Simulation summary

Formula & System & Functional & Remark & Diffuseness 1 - p of electron scattering (share of drift momentum lost, 0 if specular) & Added resistivity times thickness per surface of a thick film (averaged over current directions) [μΩ cm nm] & Added resistivity times thickness per surface of a thick film (current along [001]) [μΩ cm nm] & Added resistivity times thickness per surface of a thick film (current along [1-10]) [μΩ cm nm] & Diffuseness 1 - p of electron scattering (share of drift momentum lost, 0 if specular) (before relaxation) & Added resistivity times thickness per surface of a thick film (if it were fully diffuse) [μΩ cm nm] \\
\hline
Si-terminated CrB-type LuSi(110) with a flat, clean surface & cut with its top layer 0.60 Å above the next (Si) layer, primitive surface cell & PBEsol + Boltzmann transport & the same calculation in r2SCAN missed its lab check on pure metals & 0.606 & 16.41 & 1.58 & 31.25 & 0.609 & 27.08 \\